First-principles data

gaseous P(OH) (name: hydroxophosphorus) was studied in binary-encounter-Bethe (BEB) theory on G0W0 levels//ωB97X-D3(BJ) (remark: not checked against measurements), where its electron-impact ionization rate coefficient (Maxwellian electrons, kT = 2 eV) equals 2.9e-16 m³/s, its electron-impact ionization rate coefficient (Maxwellian electrons, kT = 3 eV) equals 1.8e-15 m³/s, its electron-impact ionization rate coefficient (Maxwellian electrons, kT = 5 eV) equals 9.8e-15 m³/s and its electron-impact ionization rate coefficient (Maxwellian electrons, kT = 10 eV) equals 4.4e-14 m³/s. An added P atom (bonded to 3 O at 1.59 to 1.64 Å; 4.3 Å into the amorphous SiO2 from the interface) at a Si dangling bond (backed by three O) with P in place of the Si (charge 0; 4.3 Å into the amorphous SiO2 from the interface) in a stack of SiO2/strained-Si0.75Ge0.25(110) (in-plane lattice constant of Si) was studied in HSE06 ΔSCF (remark: atoms' shifts narrowly missed their lab check; one small model of the interface), where its core-level P 2p3/2 binding energy (from the valence band maximum of Si0.75Ge0.25, calibrated to one measured line) equals 132.97 eV. Within r2SCAN, an O atom (bonded to 1 Ga and 2 Zn; 1.62 Å from the defect) at interstitial H (charge +1; as a hydroxyl; nearest metals Ga at 2.2 Å, Zn at 2.4 Å, Zn at 2.6 Å, Ga at 2.9 Å and In at 2.9 Å) in amorphous 2:1:3 indium-gallium-zinc oxide (remark: not checked against measurements; a learned potential made the glass; without the cell's charged background, about 0.2 eV higher per unit of positive charge; with the core hole its sign may differ) is found to have an initial-state O 1s binding-energy shift (relative to its element's mean in the defect-free film) of 0.19 eV and an initial-state O 1s binding-energy shift (relative to the same atom without the defect) of 0.42 eV. Within rev-vdW-DF2, gaseous Bi(C15H39N4Si3) (C15H39N4Si3 has SMILES C[Si](C)(C)[N-]CCN(CC[N-][Si](C)(C)C)CC[N-][Si](C)(C)C) (from the crystal with space group R-3, 2 formula units per primitive cell) is found to have a dipole moment of 1.12 D, a lowest harmonic wavenumber of 19 cm-1 and a mean Bi-N bond length of 2.214 Å. Within PBEsol, α-In2Se3-type monolayer Ga2SSe2 (Se-Ga-S-Ga-Se, bottom to top) (uniform polarization reversal at fixed lattice) (remark: not checked against measurements) is found to have a switching barrier of 71.47 meV per 5-atom cell. an initially adsorbate-free β-Si3N4(0001) surface in a rearranged configuration, at an adsorbed HF loading of 6.0/nm² (1.50 nm² cell) was studied in r²SCAN+rVV10 (remark: a rebuilt layer, which a real surface needn't reach), where its mean Bader charge before the modification (surface N bonded to 1 H of the added atoms) equals -2.34 e, its mean Bader charge after the modification (surface N bonded to 1 H of the added atoms) equals -2.01 e, its mean length of the intact back bonds to Si before the modification (surface N bonded to 1 H of the added atoms) equals 1.745 Å and its mean length of the intact back bonds to Si after the modification (surface N bonded to 1 H of the added atoms) equals 1.703 Å. BH2I* → BHI* + H* on Mo(111) was studied in rev-vdW-DF2 (remark: this method missed its lab check; the path may rise further; only an estimate, as no saddle converged; a reactant or product has no intact minimum; further bonds break past the saddle), where its activation barrier from the adsorbed reactant equals 0.04 eV. Within r2SCAN, a near-interface Ge vacancy, SiO2 on relaxed (001) Si0.25Ge0.75 (3.3 Å into the Si0.25Ge0.75 from interface 2, at a site bonded to 3 Ge + 1 Si, Fermi level at the VBM of Si0.25Ge0.75, against Ge) (remark: one site in one model; a nearby site is lower; a lower state of another sort isn't counted; not checked against measurements) is found to have a formation energy (charge 0) of 3.17 eV, a formation energy (charge -1) of 3.14 eV and a formation energy (charge -2) of 3.56 eV. Within r2SCAN, a Ga atom (bonded to 4 O; 3.48 Å from the defect) at an O vacancy (charge 0; the missing O was bonded to 2 Ga and 1 Zn; nearest metals Ga at 1.2 Å, Ga at 1.5 Å, Zn at 2.7 Å, Ga at 3.5 Å and Zn at 3.6 Å) in Ga-Zn-O in the amorphous phase (Ga:Zn at. ratio 2:1) (remark: such values missed their lab check; a learned potential made the glass; includes a lasting rearrangement of the glass) is found to have a quadrupole coupling C_Q of ⁷¹Ga of 11.2 MHz and a field-gradient asymmetry η of 0.24. Gold at the zinc position in ordered Mg0.5Zn0.5Se (P-4m2) (an ordered alloy) was studied in r²SCAN+rVV10, where its Bader charge of the Au atom (defect charge +1) equals 0.17 e, its Bader charge of the Au atom (defect charge 0) equals 0.11 e and its Bader charge of the Au atom (defect charge -1) equals -0.02 e. Within r2SCAN, an O atom (bonded to 2 Ga and 1 Zn; 3.76 Å from the defect) at interstitial H (charge -1; as a hydroxyl; nearest metals Ga at 2.4 Å, Zn at 2.6 Å, In at 3.0 Å, Ga at 3.1 Å and Ga at 3.5 Å) in amorphous 1:2:1 indium-gallium-zinc oxide (remark: not checked against measurements; a learned potential made the glass; it may ionize in a larger cell; metals trap two of the electrons, and in HSE06 such forms are almost never as stable as charge +1; without the cell's charged background, about 0.2 eV higher per unit of positive charge; with the core hole its sign may differ) is found to have an initial-state O 1s binding-energy shift (relative to its element's mean in the defect-free film) of 0.01 eV and an initial-state O 1s binding-energy shift (relative to the same atom without the defect) of 0.13 eV. Within RPBE//r²SCAN+rVV10, the etch step (*O)SnF3 + HF(g) + H2O(g) → *OH + H2O(g) + SnF4(g) (HF breaking the last Sn-O back bond, with H2O as the proton's relay; once the site has reacted with 2 HF; Sn in place of the reacting Si atom; the site also has a dative bond to *OH) on hydroxylated α-cristobalite SiO2(101) (4.9 OH/nm², single silanols) (1.63 nm² cell) (remark: r2SCAN+rVV10 missed its lab check on barriers; a barrierless path may exist; a higher saddle may lie on the way; other bonds change too; the saddle covers only a later part of the step; the saddle covers only part of the step) is found to have a reverse barrier (from the adsorbed products) of 1.00 eV. Within LAK on r²SCAN geometries, a Ga atom (bonded to 4 O; 3.38 Å from the defect) at interstitial H (charge -1; as a hydroxyl; nearest metals Ga at 2.3 Å, Ga at 2.3 Å, Ga at 2.4 Å, Ga at 2.5 Å and Ga at 2.9 Å) in amorphous Ga2O3 (remark: such values missed their lab check; a learned potential made the glass; metals trap two of the electrons; includes a lasting rearrangement of the glass) is found to have a quadrupole coupling C_Q of ⁷¹Ga of -17.3 MHz. Within B3LYP-D4/C-PCM, the breaking of Si-C in SiH-CH2 at a Si4(CH2)6 cage corner, with H on all other corners, by OH⁻ in water, as a cluster model of SiC (3 further explicit waters, etchant at 1 mol/L, direct path with no adduct) (remark: this method missed its lab check) is found to have a Gibbs energy rise at 25 °C (between the two points that set ωB97M-V's barrier) of 159.0 kJ/mol. Ga on As's site next to N on As's site in zinc-blende GaAs (F-43m) (in its lowest form at each charge) was studied in r2SCAN (remark: the spin is unsure), where its relaxation volume (charge 0) equals -24.9 Å³, its slope of the formation energy with tensile biaxial strain in the (001) plane (charge 0, minimum over orientations) equals 112 meV/%, its slope of the formation energy with tensile biaxial strain in the (001) plane (charge 0, maximum over orientations) equals 138 meV/%, its slope of the formation energy with tensile strain under uniaxial stress along [110] (charge 0, minimum over orientations) equals 30 meV/% and its slope of the formation energy with tensile strain under uniaxial stress along [110] (charge 0, maximum over orientations) equals 80 meV/%. An O atom (bonded to 2 In and 1 Ga; 2.90 Å from the defect) at an O vacancy (charge 0; the missing O was bonded to 1 In, 1 Ga and 2 Zn; nearest metals Ga at 1.7 Å, Zn at 2.0 Å, In at 2.4 Å, Zn at 2.5 Å and Ga at 3.2 Å) in amorphous In-Ga-Zn oxide (In:Ga:Zn = 3:2:1) was studied in r2SCAN (remark: not checked against measurements; a learned potential made the glass; with the core hole its sign may differ), where its initial-state O 1s binding-energy shift (relative to its element's mean in the defect-free film) equals -0.35 eV and its initial-state O 1s binding-energy shift (relative to the same atom without the defect) equals 0.13 eV.